DFT results

[RPBE] UZr3C4 [I4/mmm], (100) surface (remark: on (100), N next to Zr, H to C and Zr): barrier to splitting gaseous NH3 in RPBE = 0.28 eV, barrier to splitting adsorbed NH3 in RPBE = 0.82 eV, transition-state energy for splitting NH3 in RPBE = 0.28 eV
[RPBE] Sc4GeTe3(201) surface [Cmmm] (remark: on (201), N next to Sc, H to Ge and Sc): barrier to splitting gaseous NH3 in RPBE = 0.52 eV, barrier to splitting adsorbed NH3 in RPBE = 1.22 eV, transition-state energy for splitting NH3 in RPBE = 0.52 eV
[RPBE] Ba4GeO3 [P21/m], (101) surface (remark: on (101), with the saddle 0.11 eV below the gas): barrier to splitting gaseous NH3 in RPBE = 0.00 eV
[RPBE] Sm2HfN3(10-12) surface [P-3m1] (remark: on (10−12), N next to Hf, H to Hf and N): barrier to splitting gaseous NH3 in RPBE = 0.08 eV, barrier to splitting adsorbed NH3 in RPBE = 0.51 eV, transition-state energy for splitting NH3 in RPBE = 0.08 eV
[RPBE] Sr5In3(001) surface [I4/mcm] (remark: on the In side of (001), N next to Sr, H to In and Sr): barrier to splitting gaseous NH3 in RPBE = 0.40 eV, barrier to splitting adsorbed NH3 in RPBE = 0.91 eV, transition-state energy for splitting NH3 in RPBE = 0.4 eV, energy of NH3's fragments side by side in RPBE = -0.69 eV